Computed values

At the r2SCAN+rVV10 level, Th2GeSe (space group R-3m) shows a cell volume per atom of 27.2 Å^3/atom.